Computed values

Formula, Symmetry, Theory, Calculated bandgap [eV]
Rb2ZrBr4F2, C2/m, HSE06 hybrid DFT, 3.92
C3H9AlCl2OSi, P21/c, HSE06 hybrid DFT, 6.93
C14H18Br2N2S2, P-1, HSE06 hybrid DFT, 3.00
Sr2MnCrCmO7, I4mm, r2SCAN+U, 0.00
Au8GaSb2 (gold gallium antimonide), C2/m, r2SCAN meta-GGA, 0.00
Cs2In2As2O7, Imm2, HSE06 hybrid DFT, 4.02
Ca2AgGa7, P-4m2, r2SCAN meta-GGA, 0.00
CaInN (calcium indium nitride), P4/nmm, r2SCAN meta-GGA, 0.00
intermetallic TiWCr, I4mm, r2SCAN meta-GGA, 0.00
Mg2Pt3Ge (magnesium platinum germanide), P63/mmc, HSE06 hybrid DFT, 0.00
Sc6BTe5, C2/m, HSE06 hybrid DFT, 0.00
Tl2PdF8, C2/m, HSE06 hybrid DFT, 1.80